Calculated properties

formula	symmetry	system	method	remark	result
B2BiCaO7Sb	R3	-	HSE06	-	density 5.528 g/cc; mean nearest-neighbour distance 1.642 Å; cell length a 4.953 Å; unit cell dimension c 21.39 Å; mean bond length between the Ca site and its 6 nearest neighbours 2.437 Å
AuRhSe2	P63/mmc	under +2.25% shear between [0001] and [11-20]	r²SCAN+rVV10	-	theoretical direct band gap 0.912 eV
BaO6PbZr2	Amm2	-	SevenNet-l3i5 (machine-learned potential)	-	bulk modulus B 122 GPa
AgAlCd2Se4	Cm	-	r2SCAN	doubtful	direction-averaged hole mass mh (harmonic mean) 0.396 m_0